| crystal | space group | functional | volume-normalized absorption cross section of a small nanosphere in water (400–700 nm) [μm²/μm³] | volume-normalized absorption cross section of a small nanosphere in water (700–1350 nm) [μm²/μm³] |
|---|---|---|---|---|
| AlMn2MgGe2 | P4mm | r2SCAN meta-GGA | 12 | 4.9 |
| Y4NiPd | C2/c | r2SCAN meta-GGA | 22 | 6.8 |
| Ni12Y2P7 | P-3 | r2SCAN meta-GGA | 18 | 6.0 |
| Ca4AuBi2 | R-3m | r²SCAN+rVV10 | 11 | 7.0 |
| Hf2Nb2Zn | I4/mmm | r2SCAN meta-GGA | 13 | 5.1 |
| AuPd6As | C2/m | r2SCAN meta-GGA | 20 | 4.5 |
| Ga2Mg4La | P42/mnm | r2SCAN meta-GGA | 16 | 4.0 |
| InAgCa | P-62m | r2SCAN meta-GGA | 26 | 4.7 |
| Zn2PdLa8 | C2/m | r2SCAN meta-GGA | 17 | 3.7 |
| PdSn3 | Cmcm | r2SCAN meta-GGA | 10 | 2.6 |
| InZn3Sc4 | R-3m | r2SCAN meta-GGA | 16 | 4.6 |
| Cu6Mg6Y | Immm | r2SCAN meta-GGA | 25 | 2.3 |
| AlAu4Mg2Y | R-3m | r2SCAN meta-GGA | 14 | 3.9 |
| Co3Ti2Ge | P63/mmc | r2SCAN meta-GGA | 11 | 4.0 |
| HgTe (mercury(II) telluride) | F-43m | r²SCAN+rVV10 | 14 | 2.5 |
| In4Ag3MgSr2 | P-4m2 | r2SCAN meta-GGA | 31 | 4.1 |
| CoAuSe2 | P21/m | r2SCAN meta-GGA | 12 | 1.8 |
| RhMoV2 | P4/mmm | r2SCAN meta-GGA | 9.3 | 2.5 |
| NiCu5Zn4 | P4/mmm | r2SCAN meta-GGA | 28 | 2.1 |
| Y4IrCu3 | Pmm2 | r2SCAN meta-GGA | 23 | 5.8 |
| ZrCaSb2 | R-3m | r²SCAN+rVV10 | 14 | 6.3 |
| Sc5ZnS8 | F-43m | r2SCAN meta-GGA | 1.3 | 2.2 |
| Fe2YSi2 | I4/mmm | r2SCAN meta-GGA | 17 | 6.7 |
| SnZrMg | Pnma | r2SCAN meta-GGA | 13 | 5.2 |